Simulation summary

[PBEsol] α-cristobalite SiO₂(101) slab bearing 4.9 single silanols (≡Si-OH) per square nanometer of surface, band of the C-C stretch of CH3 bonded to C (mixed with the wag of CH2 bonded to C and Si; one mode per cell) at the reacting site after the step O-H* + Si(nPr)Cl3 → O-Si(nPr)Cl2* + HCl, 1.6 nm² supercell (remark: not checked against measurements; the product may have lower forms): integrated IR absorption intensity per cell, polarised along the surface normal = 0.6 km/mol
[PBEsol] H-passivated Ge(100)-2×1 surface made up of H–Ge–Ge–H dimers, band of the bend of GeH bonded to three Ge (6 modes per cell) at the reacting site after the step Ge-H* + Hf(NMe2)4 → Ge-Hf(NMe2)3* + HNMe2, 1.3 nm² supercell (remark: not checked against measurements; the product may have lower forms; rough, from few k-points): IR intensity per cell summed over both in-plane directions = 3200 km/mol
[PBEsol] hydroxylated alpha-Al₂O₃ (0001) carrying 15.3 × 10¹⁴ bridging OH/cm², band of the symmetric C-H stretch of CH3 bonded to O (3 modes per cell) at the reacting site after the step O-H* + Hf(OMe)4 → O-Hf(OMe)3* + MeOH, 1.4 nm² supercell (remark: not checked against measurements; the product may have lower forms; rough, from few k-points): IR intensity per cell summed over both in-plane directions = 250 km/mol
[r2SCAN+rVV10] H/Si(001)-(2×1) (fully covered apart from the reacting sites), band of the wag of SbH2 bonded to Ge (one mode per cell) at the reacting site after the step SbH3(g) → SbH2* + H* (at the two atoms of one dimer (bare Ge and bare Ge)), 2.4 nm² supercell (remark: not checked against measurements; this method's intensities are noisy on Si and Ge, and weak ones by twofold or more; the product may have lower forms): integrated IR absorption intensity per cell, polarised along the surface normal = 12 km/mol
[rev-vdW-DF2] β-Si₃N₄(0001) surface terminated with 6.0 NH₂ and 6.0 NH per nm², band of the umbrella of CH3 bonded to N (6 modes per cell) at the reacting site after the step N-H* + Hf(NMe2)4 → N-Hf(NMe2)3* + HNMe2, 1.5 nm² supercell (remark: not checked against measurements; the product may have lower forms): integrated IR absorption intensity per cell, polarised along the surface normal = 0.8 km/mol
[PBEsol] adsorbate-free Ru(0001), band of the in-plane vibration of H bonded to three Ru (the higher in wavenumber of 2 such; one mode per cell) at the reacting site after the step NH3 → NH2* + H* (NH3 dissociates at a bond to H), 1.0 nm² supercell (remark: not checked against measurements; the product may have lower forms): integrated IR absorption intensity per cell, polarised along the surface normal = 0.3 km/mol
[PBEsol] saturated AlN(101̄0) with one Al–NH₂ bond per topmost Al and one N–H bond per topmost N, band of the rock of NH2 bonded to Al (the higher in wavenumber of 2 such; one mode per cell) at the reacting site after the step N-H* + Hf(NMe2)4 → N-Hf(NMe2)3* + HNMe2, 0.9 nm² supercell (remark: not checked against measurements; the product may have lower forms; less sure, as it couples to atoms that were held): integrated IR absorption intensity per cell, polarised along the surface normal = 6.1 km/mol
[rev-vdW-DF2] hydroxylated β-Ga2O3(010), with 5.8 terminal OH and 5.8 bridging OH per nm², band of the bend of OH bonded to two Ga (the 2nd highest in wavenumber of 6 such; 4 modes per cell), 1.4 nm² cell (remark: not checked against measurements): integrated IR absorption intensity per cell, polarised along the surface normal = 9.9 km/mol